Computed values

RPBE on rescaled r²SCAN geometries run on CuAl2 (I4/mcm), freestanding [110]-oriented nanowire, 0.62 nm in diameter,, 18 atoms per repeat, as Al12Cu6, 300 K, current along the wire (remark: not checked against measurements; run without spin, though it may be magnetic) finished: conductance in the ballistic limit (Fermi energy shifted by -0.2 eV) = 3.17 G₀, conductance in the ballistic limit (Fermi energy shifted by -0.1 eV) = 3.96 G₀, conductance in the ballistic limit (Fermi energy shifted by +0.1 eV) = 5.96 G₀, conductance in the ballistic limit (Fermi energy shifted by +0.2 eV) = 5.95 G₀
r²SCAN run on Os (P63/mmc), freestanding [2-1-10]-oriented nanowire, 0.63 nm in diameter,, 6 atoms per repeat, 300 K, current along the wire (remark: not checked against measurements; its moments are unsure; another spin state competes) finished: ballistic Landauer conductance = 4.74 G₀, ballistic conductance per unit cross-sectional area = 1.20 ×10¹⁵ S/m², ballistic conductance per unit area normalised by its bulk value = 1.02, conductivity ratio σ/σ_bulk assuming equal, constant relaxation times = 0.455
r²SCAN on rescaled PBEsol geometries run on CoAl (Pm-3m), freestanding [100]-oriented nanowire, 0.78 nm in diameter,, 12 atoms per repeat, as Al6Co6, 300 K, current along the wire (remark: not checked against measurements) finished: conductance in the ballistic limit (Fermi energy shifted by -0.2 eV) = 7.93 G₀, conductance in the ballistic limit (Fermi energy shifted by -0.1 eV) = 7.14 G₀, conductance in the ballistic limit (Fermi energy shifted by +0.1 eV) = 5.23 G₀, conductance in the ballistic limit (Fermi energy shifted by +0.2 eV) = 4.97 G₀
PBEsol on rescaled r²SCAN geometries run on Al (Fm-3m), freestanding [110]-oriented nanowire, 0.46 nm in diameter,, 3 atoms per repeat, 300 K, current along the wire (remark: not checked against measurements) finished: conductance in the ballistic limit (Fermi energy shifted by -0.2 eV) = 4.65 G₀, conductance in the ballistic limit (Fermi energy shifted by -0.1 eV) = 5.11 G₀, conductance in the ballistic limit (Fermi energy shifted by +0.1 eV) = 4.57 G₀, conductance in the ballistic limit (Fermi energy shifted by +0.2 eV) = 3.88 G₀
PBEsol on rescaled r²SCAN geometries run on NiSi (Pnma), freestanding [001]-oriented nanowire, 0.47 nm in diameter,, 8 atoms per repeat, as Ni4Si4, 300 K, current along the wire (remark: not checked against measurements) finished: ballistic Landauer conductance = 2.06 G₀, ballistic conductance per unit cross-sectional area = 0.941 ×10¹⁵ S/m², ballistic conductance per unit area normalised by its bulk value = 1.84, conductivity ratio σ/σ_bulk assuming equal, constant relaxation times = 1.16, percentage of ballistic conductance carried by majority-spin electrons = 50 %
PBEsol on rescaled r²SCAN geometries run on Ru (P63/mmc), free-standing 0.8 nm diameter [0001] nanowire, 16 atoms per repeat, 300 K, current along the wire (remark: not checked against measurements) finished: conductance in the ballistic limit (Fermi energy shifted by -0.2 eV) = 6.26 G₀, conductance in the ballistic limit (Fermi energy shifted by -0.1 eV) = 7.12 G₀, conductance in the ballistic limit (Fermi energy shifted by +0.1 eV) = 5.56 G₀, conductance in the ballistic limit (Fermi energy shifted by +0.2 eV) = 7.24 G₀
PBEsol on rescaled r²SCAN geometries run on W (Im-3m), freestanding [111]-oriented nanowire, 0.86 nm in diameter,, 10 atoms per repeat, 300 K, current along the wire (remark: not checked against measurements) finished: conductance in the ballistic limit (Fermi energy shifted by -0.2 eV) = 9.39 G₀, conductance in the ballistic limit (Fermi energy shifted by -0.1 eV) = 9.91 G₀, conductance in the ballistic limit (Fermi energy shifted by +0.1 eV) = 12.8 G₀, conductance in the ballistic limit (Fermi energy shifted by +0.2 eV) = 12.9 G₀
RPBE on rescaled r²SCAN geometries run on MoSi2 (I4/mmm), free-standing 1.65 nm diameter [100] nanowire, 51 atoms per repeat, as Mo17Si34, 300 K, current along the wire (remark: not checked against measurements; functionals differ widely on its moments; its moments gain little, and may vanish with more k-points; the k-mesh may miscount a channel) finished: ballistic Landauer conductance = 9.07 G₀, ballistic conductance per unit cross-sectional area = 0.324 ×10¹⁵ S/m², ballistic conductance per unit area normalised by its bulk value = 2.91, conductivity ratio σ/σ_bulk assuming equal, constant relaxation times = 1.32
GGA-PBEsol run on Pt (Fm-3m), freestanding [100]-oriented nanowire, 0.86 nm in diameter,, 15 atoms per repeat, 300 K, current along the wire (remark: not checked against measurements; another spin state competes; very sensitive to the Fermi level) finished: conductance in the ballistic limit (Fermi energy shifted by -0.2 eV) = 6.15 G₀, conductance in the ballistic limit (Fermi energy shifted by -0.1 eV) = 5.70 G₀, conductance in the ballistic limit (Fermi energy shifted by +0.1 eV) = 5.54 G₀, conductance in the ballistic limit (Fermi energy shifted by +0.2 eV) = 5.37 G₀
r²SCAN run on NiAl (Pm-3m), freestanding [110]-oriented nanowire, 0.94 nm in diameter,, 24 atoms per repeat, as Al12Ni12, 300 K, current along the wire (remark: not checked against measurements) finished: ballistic Landauer conductance = 7.80 G₀, ballistic conductance per unit cross-sectional area = 0.869 ×10¹⁵ S/m², ballistic conductance per unit area normalised by its bulk value = 0.845, conductivity ratio σ/σ_bulk assuming equal, constant relaxation times = 0.657
PBEsol + non-self-consistent spin-orbit coupling on rescaled r²SCAN geometries run on MoP (P-6m2), freestanding [0001]-oriented nanowire, 0.59 nm in diameter,, 6 atoms per repeat, as Mo3P3, 300 K, current along the wire (remark: not checked against measurements; very sensitive to the Fermi level) finished: ballistic Landauer conductance = 1.04 G₀, ballistic conductance per unit cross-sectional area = 0.302 ×10¹⁵ S/m², ballistic conductance per unit area normalised by its bulk value = 0.398, conductivity ratio σ/σ_bulk assuming equal, constant relaxation times = 0.492
r²SCAN run on WSi2 (I4/mmm), freestanding [001]-oriented nanowire, 1.03 nm in diameter,, 48 atoms per repeat, as W16Si32, 300 K, current along the wire (remark: not checked against measurements) finished: conductance in the ballistic limit (Fermi energy shifted by -0.2 eV) = 10.3 G₀, conductance in the ballistic limit (Fermi energy shifted by -0.1 eV) = 8.06 G₀, conductance in the ballistic limit (Fermi energy shifted by +0.1 eV) = 5.21 G₀, conductance in the ballistic limit (Fermi energy shifted by +0.2 eV) = 5.94 G₀
PBEsol on rescaled r²SCAN geometries run on Al3Sc (Pm-3m), freestanding [110]-oriented nanowire, 1.16 nm in diameter,, 36 atoms per repeat, as Al27Sc9, 300 K, current along the wire (remark: not checked against measurements) finished: ballistic Landauer conductance = 5.57 G₀, ballistic conductance per unit cross-sectional area = 0.409 ×10¹⁵ S/m², ballistic conductance per unit area normalised by its bulk value = 0.709, conductivity ratio σ/σ_bulk assuming equal, constant relaxation times = 0.186
PBEsol on rescaled r²SCAN geometries run on Ru2Si (Pnma), free-standing 0.43 nm diameter [100] nanowire, 6 atoms per repeat, as Ru4Si2, 300 K, current along the wire (remark: not checked against measurements) finished: ballistic Landauer conductance = 1.68 G₀, ballistic conductance per unit cross-sectional area = 0.886 ×10¹⁵ S/m², ballistic conductance per unit area normalised by its bulk value = 1.72, conductivity ratio σ/σ_bulk assuming equal, constant relaxation times = 2.70, percentage of ballistic conductance carried by majority-spin electrons = 58 %
PBEsol on rescaled r²SCAN geometries run on TaAs (I41md), freestanding [100]-oriented nanowire, 0.8 nm in diameter,, 10 atoms per repeat, as Ta5As5, 300 K, current along the wire (remark: not checked against measurements) finished: conductance in the ballistic limit (Fermi energy shifted by -0.2 eV) = 2.33 G₀, conductance in the ballistic limit (Fermi energy shifted by -0.1 eV) = 2.01 G₀, conductance in the ballistic limit (Fermi energy shifted by +0.1 eV) = 2.92 G₀, conductance in the ballistic limit (Fermi energy shifted by +0.2 eV) = 3.95 G₀
RPBE on rescaled r²SCAN geometries run on TaN (P-6m2), freestanding [2-1-10]-oriented nanowire, 0.43 nm in diameter,, 4 atoms per repeat, as Ta2N2, 300 K, current along the wire (remark: not checked against measurements) finished: conductance in the ballistic limit (Fermi energy shifted by -0.2 eV) = 1.63 G₀, conductance in the ballistic limit (Fermi energy shifted by -0.1 eV) = 1.92 G₀, conductance in the ballistic limit (Fermi energy shifted by +0.1 eV) = 1.52 G₀, conductance in the ballistic limit (Fermi energy shifted by +0.2 eV) = 1.95 G₀
PBEsol + non-self-consistent spin-orbit coupling on rescaled r²SCAN geometries run on Mo (Im-3m), freestanding [111]-oriented nanowire, 1.18 nm in diameter,, 19 atoms per repeat, 300 K, current along the wire (remark: not checked against measurements) finished: ballistic Landauer conductance = 18.9 G₀, ballistic conductance per unit cross-sectional area = 1.36 ×10¹⁵ S/m², ballistic conductance per unit area normalised by its bulk value = 1.07, conductivity ratio σ/σ_bulk assuming equal, constant relaxation times = 0.681
r²SCAN run on Ag (Fm-3m), freestanding [110]-oriented nanowire, 0.55 nm in diameter,, 4 atoms per repeat, 300 K, current along the wire (remark: not checked against measurements) finished: ballistic Landauer conductance = 3.00 G₀, ballistic conductance per unit cross-sectional area = 0.976 ×10¹⁵ S/m², ballistic conductance per unit area normalised by its bulk value = 1.08, conductivity ratio σ/σ_bulk assuming equal, constant relaxation times = 1.05
r²SCAN run on CoSi (P213), freestanding [110]-oriented nanowire, 0.55 nm in diameter,, 14 atoms per repeat, as Co7Si7, 300 K, current along the wire (remark: not checked against measurements; partly reconstructed from the ideal cut; magnetic here, unlike the bulk, perhaps spuriously; gapped, so only thermal carriers conduct and the value is very unsure) finished: ballistic Landauer conductance = 0.0776 G₀, ballistic conductance per unit cross-sectional area = 0.0253 ×10¹⁵ S/m², ballistic conductance per unit area normalised by its bulk value = 0.384, conductivity ratio σ/σ_bulk assuming equal, constant relaxation times = 0.416
PBEsol on rescaled r²SCAN geometries run on TiN (Fm-3m), freestanding [100]-oriented nanowire, 1.19 nm in diameter,, 50 atoms per repeat, as Ti25N25, 300 K, current along the wire (remark: not checked against measurements) finished: ballistic Landauer conductance = 16.8 G₀, ballistic conductance per unit cross-sectional area = 1.18 ×10¹⁵ S/m², ballistic conductance per unit area normalised by its bulk value = 1.04, conductivity ratio σ/σ_bulk assuming equal, constant relaxation times = 0.860
RPBE on rescaled r²SCAN geometries run on RuAl (Pm-3m), freestanding [111]-oriented nanowire, 0.96 nm in diameter,, 28 atoms per repeat, as Al14Ru14, 300 K, current along the wire (remark: not checked against measurements; functionals differ widely on its moments) finished: conductance in the ballistic limit (Fermi energy shifted by -0.2 eV) = 5.70 G₀, conductance in the ballistic limit (Fermi energy shifted by -0.1 eV) = 5.94 G₀, conductance in the ballistic limit (Fermi energy shifted by +0.1 eV) = 5.21 G₀, conductance in the ballistic limit (Fermi energy shifted by +0.2 eV) = 4.27 G₀
r²SCAN run on Au (Fm-3m), freestanding [100]-oriented nanowire, 1.07 nm in diameter,, 21 atoms per repeat, 300 K, current along the wire (remark: not checked against measurements) finished: ballistic Landauer conductance = 10.9 G₀, ballistic conductance per unit cross-sectional area = 0.944 ×10¹⁵ S/m², ballistic conductance per unit area normalised by its bulk value = 1.09, conductivity ratio σ/σ_bulk assuming equal, constant relaxation times = 0.923
PBEsol + non-self-consistent spin-orbit coupling on rescaled r²SCAN geometries run on RuSi (Pm-3m), freestanding [100]-oriented nanowire, 0.81 nm in diameter,, 12 atoms per repeat, as Ru6Si6, 300 K, current along the wire (remark: not checked against measurements; functionals differ widely on its moments; its moments gain little, and may vanish with more k-points) finished: conductance in the ballistic limit (Fermi energy shifted by -0.2 eV) = 5.54 G₀, conductance in the ballistic limit (Fermi energy shifted by -0.1 eV) = 6.53 G₀, conductance in the ballistic limit (Fermi energy shifted by +0.1 eV) = 5.24 G₀, conductance in the ballistic limit (Fermi energy shifted by +0.2 eV) = 5.17 G₀
RPBE on rescaled r²SCAN geometries run on PtSi (Pnma), free-standing 0.86 nm diameter [010] nanowire, 14 atoms per repeat, as Pt7Si7, 300 K, current along the wire (remark: not checked against measurements; partly reconstructed from the ideal cut) finished: ballistic Landauer conductance = 3.13 G₀, ballistic conductance per unit cross-sectional area = 0.405 ×10¹⁵ S/m², ballistic conductance per unit area normalised by its bulk value = 0.953, conductivity ratio σ/σ_bulk assuming equal, constant relaxation times = 0.549
r²SCAN run on Rh (Fm-3m), free-standing 0.96 nm diameter [110] nanowire, 14 atoms per repeat, 300 K, current along the wire (remark: not checked against measurements; magnetic here, unlike the bulk, perhaps spuriously; functionals differ widely on its moments) finished: conductance in the ballistic limit (Fermi energy shifted by -0.2 eV) = 16.3 G₀, conductance in the ballistic limit (Fermi energy shifted by -0.1 eV) = 15.7 G₀, conductance in the ballistic limit (Fermi energy shifted by +0.1 eV) = 14.6 G₀, conductance in the ballistic limit (Fermi energy shifted by +0.2 eV) = 15.0 G₀
PBEsol on rescaled r²SCAN geometries run on Ta (Im-3m), freestanding [110]-oriented nanowire, 1.09 nm in diameter,, 24 atoms per repeat, 300 K, current along the wire (remark: not checked against measurements; functionals differ widely on its moments) finished: ballistic Landauer conductance = 12.1 G₀, ballistic conductance per unit cross-sectional area = 1.03 ×10¹⁵ S/m², ballistic conductance per unit area normalised by its bulk value = 0.574, conductivity ratio σ/σ_bulk assuming equal, constant relaxation times = 0.338
PBEsol on rescaled r²SCAN geometries run on RhSi (P213), freestanding [100]-oriented nanowire, 0.84 nm in diameter,, 20 atoms per repeat, as Rh10Si10, 300 K, current along the wire (remark: not checked against measurements) finished: conductance in the ballistic limit (Fermi energy shifted by -0.2 eV) = 2.82 G₀, conductance in the ballistic limit (Fermi energy shifted by -0.1 eV) = 1.85 G₀, conductance in the ballistic limit (Fermi energy shifted by +0.1 eV) = 2.12 G₀, conductance in the ballistic limit (Fermi energy shifted by +0.2 eV) = 2.76 G₀
PBEsol on rescaled r²SCAN geometries run on NbP (I41md), freestanding [100]-oriented nanowire, 0.99 nm in diameter,, 16 atoms per repeat, as Nb8P8, 300 K, current along the wire (remark: not checked against measurements) finished: conductance in the ballistic limit (Fermi energy shifted by -0.2 eV) = 3.43 G₀, conductance in the ballistic limit (Fermi energy shifted by -0.1 eV) = 3.60 G₀, conductance in the ballistic limit (Fermi energy shifted by +0.1 eV) = 4.82 G₀, conductance in the ballistic limit (Fermi energy shifted by +0.2 eV) = 4.81 G₀
RPBE on rescaled r²SCAN geometries run on NbSi2 (P6222), free-standing 0.48 nm diameter [2-1-10] nanowire, 6 atoms per repeat, as Nb2Si4, 300 K, current along the wire (remark: not checked against measurements; partly reconstructed from the ideal cut) finished: conductance in the ballistic limit (Fermi energy shifted by -0.2 eV) = 0.995 G₀, conductance in the ballistic limit (Fermi energy shifted by -0.1 eV) = 0.843 G₀, conductance in the ballistic limit (Fermi energy shifted by +0.1 eV) = 1.29 G₀, conductance in the ballistic limit (Fermi energy shifted by +0.2 eV) = 3.14 G₀
RPBE on rescaled r²SCAN geometries run on TiSi (Pnma), freestanding [010]-oriented nanowire, 0.85 nm in diameter,, 14 atoms per repeat, as Ti7Si7, 300 K, current along the wire (remark: not checked against measurements) finished: conductance in the ballistic limit (Fermi energy shifted by -0.2 eV) = 3.17 G₀, conductance in the ballistic limit (Fermi energy shifted by -0.1 eV) = 3.09 G₀, conductance in the ballistic limit (Fermi energy shifted by +0.1 eV) = 3.27 G₀, conductance in the ballistic limit (Fermi energy shifted by +0.2 eV) = 2.22 G₀
RPBE on rescaled PBEsol geometries run on Co (Fm-3m), freestanding [110]-oriented nanowire, 0.61 nm in diameter,, 7 atoms per repeat, 300 K, current along the wire (remark: not checked against measurements; a lower magnetic state may have been missed) finished: conductance in the ballistic limit (Fermi energy shifted by -0.2 eV) = 5.98 G₀, conductance in the ballistic limit (Fermi energy shifted by -0.1 eV) = 6.82 G₀, conductance in the ballistic limit (Fermi energy shifted by +0.1 eV) = 7.03 G₀, conductance in the ballistic limit (Fermi energy shifted by +0.2 eV) = 7.05 G₀
r²SCAN run on TiSi2 (Cmcm), free-standing 0.55 nm diameter [100] nanowire, 6 atoms per repeat, as Ti2Si4, 300 K, current along the wire (remark: not checked against measurements; magnetic here, unlike the bulk, perhaps spuriously) finished: ballistic Landauer conductance = 1.50 G₀, ballistic conductance per unit cross-sectional area = 0.483 ×10¹⁵ S/m², ballistic conductance per unit area normalised by its bulk value = 1.33, conductivity ratio σ/σ_bulk assuming equal, constant relaxation times = 1.32, percentage of ballistic conductance carried by majority-spin electrons = 33 %